Computed values

According to HSE03, Sc2W2BC2 (space group P1) (+1.6% biaxial strain in the (001) plane) has a calculated band gap of 0.00 eV.